Calculated properties

## N dangling bond (backed by three Ga) with added H near the interface of Al2O3 on GaN(0001), at a depth of 1.2 Å in GaN, measured from interface 2 between its N face (000-1) and Al2O3
r²SCAN results
remark: one site in one model; a lower structure may be missing; not checked against measurements
binding energy (positive if bound) relative to interstitial H 5.1 Å into the GaN (Fermi level at the VBM of GaN): 2.23 eV
binding energy (positive if bound) relative to interstitial H 5.1 Å into the GaN (Fermi level at mid-gap of GaN): 2.98 eV
binding energy (positive if bound) relative to interstitial H 5.1 Å into the GaN (Fermi level at the CBM of GaN): 2.75 eV